DFT results

compound & symmetry & case & functional & remark & result \\
\hline
RbTlCu2F6 & I422 & at 4 GPa & PBEsol+D3(BJ) & - & mean density of states in a window of roughly ±0.2 eV centred on E_F 0.318 states/eV per atom \\
Ru2Ni3Al3Si2 & Amm2 & +3% biaxial strain in the (001) plane & r²SCAN+rVV10+SOC & - & mean density of states in a window of roughly ±0.2 eV centred on E_F 0.332 states/eV per atom; total energy per atom referenced to zero strain 25.17 meV atom⁻¹; average in-plane stress (σ_xx + σ_yy)/2 (tensile > 0) 10.62 GPa \\
TiCoFe4 & F-43m & - & RPA@PBEsol & doubtful: it includes the strain energy of another functional's geometry & formation energy -0.05 eV/atom \\
Ga3Sc2In2N7 & I4/mmm & - & DFT (PBEsol) & - & electron band mass 0.31 m₀ \\